cleavage of the Si–O bond by HCl in water for the Si(OSiH3)2F-OSiH3 cluster model of SiO2, 3 further explicit waters, etchant at 1 mol/L, its parts already together, a second alternative to the lowest path found, associative path by ωB97M-V/C-PCM//B3LYP-D4 (remark: this method missed its lab check) → overall free-energy barrier ΔG‡ (25 °C, largest climb from the reactants or any earlier minimum) 94.3 kJ/mol
hydrolytic cleavage of the silicon–oxygen bond of the SiO2 model compound Si(OSiH3)2Cl-OSiH3 by H3O⁺ in aqueous acid, explicit solvation by 3 further H2O, 1 mol dm⁻³ etchant, associative mechanism as an alternative to the lowest route found by LC-ωPBE-D3(BJ)/SMD//B3LYP-D4 (remark: this method missed its lab check; a structure keeps a stray imaginary mode; probably too high, as the hydronium must stay beside the bond) → overall free-energy barrier ΔG‡ (25 °C, largest climb from the reactants or any earlier minimum) 120.5 kJ/mol
the aqueous cleavage of the Si-N bond of Si(OSiH3)(NH2)2-NHSiH3 (a cluster model of silicon oxynitride) by acid hydrolysis with H3O⁺, 3 further explicit waters, etchant at 1 mol/L, associative path by LC-ωPBE-D3(BJ)/SMD//B3LYP-D4 (remark: this method missed its lab check; probably overstates the barrier, as another protonated group would leave first; ωB97M-V's Si-N barriers are far below those from measured etch rates) → overall free-energy barrier ΔG‡ (25 °C, largest climb from the reactants or any earlier minimum) 42.8 kJ/mol, log10 of the Eyring rate constant per bond (s⁻¹) at 25 °C and 1 M etchant 5.3
aqueous cleavage of the Si-Si bond of SiH(OSiH3)2-SiH3 (a cluster model of silicon's native oxide) by HF, 3 additional explicit H₂O, etchant at 1 mol L⁻¹, associative reaction path by PBE0-D3(BJ)/SMD//B3LYP-D4 (remark: this method missed its lab check) → overall free-energy barrier ΔG‡ (25 °C, largest climb from the reactants or any earlier minimum) 90.9 kJ/mol, log10 of the Eyring rate constant per bond (s⁻¹) at 25 °C and 1 M etchant -3.1
the aqueous cleavage of the Si-H bond of Si(GeH3)2(OH)-H (a cluster model of SiGe) by HF2⁻, 3 further explicit waters, etchant at 1 mol/L, associative path by ωB97M-V/C-PCM//B3LYP-D4 (remark: this method missed its lab check) → overall free-energy barrier ΔG‡ (25 °C, largest climb from the reactants or any earlier minimum) 73.9 kJ/mol, log10 of the Eyring rate constant per bond (s⁻¹) at 25 °C and 1 M etchant -0.2
aqueous oxidation of the Ge-Ge bond of Ge(GeH3)(SiH3)(OH)-GeH3 (a cluster model of SiGe) by HO2⁻, 3 additional explicit water molecules, 1 M etchant, single-step oxidation by ωB97M-V/SMD//B3LYP-D4 (remark: this method missed its lab check; ωB97M-V's barriers for Ge and SiGe are far above those from measured etch rates) → overall free-energy barrier ΔG‡ (25 °C, largest climb from the reactants or any earlier minimum) 82.3 kJ/mol, log10 of the Eyring rate constant per bond (s⁻¹) at 25 °C and 1 M etchant -1.6, log_10 of the per-bond second-order Eyring rate constant (M⁻¹ s⁻¹) at 25 °C in the dilute limit -1.6
Si-Si scission by H2O(l) (Si model cluster: SiH(SiH3)2-SiH3), neat H₂O, direct path not via an adduct, 3 added explicit H₂O by LC-ωPBE-D3(BJ)/SMD//B3LYP-D4 (remark: this method missed its lab check) → overall free-energy barrier ΔG‡ (25 °C, largest climb from the reactants or any earlier minimum) 153.4 kJ/mol, base-10 logarithm of the per-bond Eyring rate (s⁻¹) in neat water at 25 °C -14.1
aqueous reaction of H2O2 with GeH(GeH3)2-GeH3 (a model cluster for germanium) that oxidizes the Ge–Ge bond, 3 additional explicit water molecules, 1 M etchant, single-step oxidation by LC-ωPBE-D3(BJ)/SMD//B3LYP-D4 (remark: this method missed its lab check; B3LYP-D4 and ωB97M-V disagree, so the saddle may be misplaced; ωB97M-V's barriers for Ge and SiGe are far above those from measured etch rates) → overall free-energy barrier ΔG‡ (25 °C, largest climb from the reactants or any earlier minimum) 208.7 kJ/mol, log10 of the Eyring rate constant per bond (s⁻¹) at 25 °C and 1 M etchant -23.8
Si–N bond rupture upon HF attack on the silicon nitride model compound Si(NH2)3-NH2 in aqueous media, explicit solvation by 3 further H2O, 1 mol dm⁻³ etchant, associative mechanism as an alternative to the lowest route found by ωB97M-V/C-PCM//B3LYP-D4 (remark: this method missed its lab check; ωB97M-V's Si-N barriers are far below those from measured etch rates) → overall free-energy barrier ΔG‡ (25 °C, largest climb from the reactants or any earlier minimum) 19.0 kJ/mol
Si(OH)3-OAs(OH)2 + H3PO4 reaction (aqueous, Si-O cleavage, As-doped oxide cluster model), explicit solvation by 3 further H2O, 1 mol dm⁻³ etchant, associative mechanism as an alternative to the lowest route found by ωB97M-V/SMD//B3LYP-D4 (remark: this method missed its lab check) → overall free-energy barrier ΔG‡ (25 °C, largest climb from the reactants or any earlier minimum) 73.6 kJ/mol
Si–N bond rupture upon HF attack on the silicon nitride model compound Si(NH2)2F-NHSiH3 in aqueous media, 1 further explicit water, etchant at 1 mol/L, an alternative to the lowest path found, associative path by DLPNO-CCSD(T)/CBS//B3LYP-D4 plus ωB97M-V/SMD solvation (remark: this method missed its lab check; ωB97M-V's Si-N barriers are far below those from measured etch rates) → overall free-energy barrier ΔG‡ (25 °C, largest climb from the reactants or any earlier minimum) 101.2 kJ/mol
the aqueous cleavage of the Si-O bond of Si(CH2SiH3)(OH)2-OSiH3 (a cluster model of a low-k film or a silane's monolayer) by HF2⁻, 3 further explicit waters, etchant at 1 mol/L, an alternative to the lowest path found, associative path by ωB97M-V/SMD//B3LYP-D4 (remark: this method missed its lab check) → overall free-energy barrier ΔG‡ (25 °C, largest climb from the reactants or any earlier minimum) 78.6 kJ/mol
reaction in which peracetic acid oxidizes the Ge–Si bond of the SiGe model cluster GeF3–SiH3 in water, microsolvated by 3 additional H2O, c(etchant) = 1 mol/L, oxidation in multiple steps by LC-ωPBE-D3(BJ)/SMD//B3LYP-D4 (remark: this method missed its lab check; ωB97M-V's barriers for Ge and SiGe are far above those from measured etch rates) → overall free-energy barrier ΔG‡ (25 °C, largest climb from the reactants or any earlier minimum) 87.4 kJ/mol, log10 of the Eyring rate constant per bond (s⁻¹) at 25 °C and 1 M etchant -2.5
aqueous oxidation of the Si-H bond of Si(SiH3)(CH3)(OH)-H (a cluster model of silicon with carbon) by peracetic acid, microsolvated by 3 additional H2O, c(etchant) = 1 mol/L, oxidation in multiple steps by PBE0-D3(BJ)/SMD//B3LYP-D4 (remark: this method missed its lab check; a lower path may exist) → overall free-energy barrier ΔG‡ (25 °C, largest climb from the reactants or any earlier minimum) 103.5 kJ/mol, log10 of the Eyring rate constant per bond (s⁻¹) at 25 °C and 1 M etchant -5.3
Ge-H bond oxidation by H2O2 in water (SiGe cluster model Ge(SiH3)F2-H), microsolvated by 3 additional H2O, c(etchant) = 1 mol/L, oxidation in multiple steps by PBE0-D3(BJ)/SMD//B3LYP-D4 (remark: this method missed its lab check; ωB97M-V's barriers for Ge and SiGe are far above those from measured etch rates) → overall free-energy barrier ΔG‡ (25 °C, largest climb from the reactants or any earlier minimum) 117.4 kJ/mol, log10 of the Eyring rate constant per bond (s⁻¹) at 25 °C and 1 M etchant -7.8
the aqueous cleavage of the Si-N bond of Si(OH)3-NHBH2 (a cluster model of SiBN) by water, 3 further explicit waters, in pure water, associative path by ωB97M-V/C-PCM//B3LYP-D4 (remark: this method missed its lab check; ωB97M-V's Si-N barriers are far below those from measured etch rates) → overall free-energy barrier ΔG‡ (25 °C, largest climb from the reactants or any earlier minimum) 118.1 kJ/mol, base-10 logarithm of the per-bond Eyring rate (s⁻¹) in neat water at 25 °C -7.9
aqueous cleavage of the B-O bond of B(OH)2-OPO(OH)2 (a cluster model of borophosphosilicate glass) by OH⁻, 3 additional explicit H₂O, etchant at 1 mol L⁻¹, associative reaction path by PBE0-D3(BJ)/SMD//B3LYP-D4 (remark: this method missed its lab check) → overall free-energy barrier ΔG‡ (25 °C, largest climb from the reactants or any earlier minimum) 33.2 kJ/mol, log10 of the Eyring rate constant per bond (s⁻¹) at 25 °C and 1 M etchant 7.0
aqueous cleavage of the Ga-O bond of Ga(OH)2(H2O)-OIn(OH)2(H2O) (a cluster model of an oxide of In, Ga, Zn or Sn, such as IGZO or ITO) by H2O2 (keeping its O-O bond), extra explicit waters: 3, etchant: 1 M, path: new group binds to the metal first by r²SCAN-D4/SMD//B3LYP-D4 (remark: this method missed its lab check; the metal has fewer neighbors than in many solids, so may react far more easily than its film; the metal may hold too few waters; ωB97M-V's barriers on metals are below measured ones; forms with a further bridge, which can be much lower, were left out) → overall free-energy barrier ΔG‡ (25 °C, largest climb from the reactants or any earlier minimum) 33.6 kJ/mol, log10 of the Eyring rate constant per bond (s⁻¹) at 25 °C and 1 M etchant 6.9
aqueous cleavage of the Si-O bond of Si(CH3)-O at a corner of the cage Si4O6, whose other corners bear H (a cluster model of a low-k organosilicate) by acid hydrolysis with H3O⁺, explicit solvation by 3 further H2O, 1 mol dm⁻³ etchant, associative mechanism as an alternative to the lowest route found by ωB97M-V/C-PCM//B3LYP-D4 (remark: this method missed its lab check; probably too high, as the hydronium must stay beside the bond) → overall free-energy barrier ΔG‡ (25 °C, largest climb from the reactants or any earlier minimum) 93.6 kJ/mol
the aqueous oxidation of the Si-Si bond of Si(SiH3)F2-SiH3 (a cluster model of silicon) by Cl2, 3 further explicit waters, etchant at 1 mol/L, multistep oxidation by ωB97M-V/C-PCM//B3LYP-D4 (remark: this method missed its lab check) → overall free-energy barrier ΔG‡ (25 °C, largest climb from the reactants or any earlier minimum) 77.6 kJ/mol, log10 of the Eyring rate constant per bond (s⁻¹) at 25 °C and 1 M etchant -0.8
the aqueous cleavage of the Si-N bond of Si(OH)3-NH2 (a cluster model of silicon nitride) by H2F3⁻, 3 further explicit waters, etchant at 1 mol/L, associative path by LC-ωPBE-D3(BJ)/SMD//B3LYP-D4 (remark: this method missed its lab check; ωB97M-V's Si-N barriers are far below those from measured etch rates) → overall free-energy barrier ΔG‡ (25 °C, largest climb from the reactants or any earlier minimum) 23.9 kJ/mol, log10 of the Eyring rate constant per bond (s⁻¹) at 25 °C and 1 M etchant 8.6
splitting of the Si–Si linkage in Si(OH)3-SiH3 (a molecular model of silicon) by the combined action of HF and ethanoic acid in water, reactants plus 3 explicit H2O, preformed etchant complex conc. 1 M, associative mechanism by r²SCAN-D4/SMD//B3LYP-D4 (remark: this method missed its lab check) → overall free-energy barrier ΔG‡ (25 °C, largest climb from the reactants or any earlier minimum) 67.2 kJ/mol, log10 of the reaction rate per bond in 1/s from the Eyring equation at 25 °C with the preassociated etchant complex at 1 M 1.0
aqueous oxidation of the Si-H bond of SiH(SiH3)2-H (a cluster model of silicon) by H2O2 with H3O⁺, extra explicit H2O: 3, etchant: 1 M and preassociated, oxidation: single-step by LC-ωPBE-D3(BJ)/SMD//B3LYP-D4 (remark: this method missed its lab check) → overall free-energy barrier ΔG‡ (25 °C, largest climb from the reactants or any earlier minimum) 164.5 kJ/mol, log10 of the reaction rate per bond in 1/s from the Eyring equation at 25 °C with the preassociated etchant complex at 1 M -16.0
Si–Cl bond cleavage by F⁻ in SiH(SiH3)2–Cl (a cluster model of halogen-etched silicon) in aqueous solution, 3 additional explicit H₂O, etchant at 1 mol L⁻¹, associative reaction path by r²SCAN-D4/SMD//B3LYP-D4 (remark: this method missed its lab check; rough, as its top isn't a saddle) → overall free-energy barrier ΔG‡ (25 °C, largest climb from the reactants or any earlier minimum) 32.4 kJ/mol, log10 of the Eyring rate constant per bond (s⁻¹) at 25 °C and 1 M etchant 7.1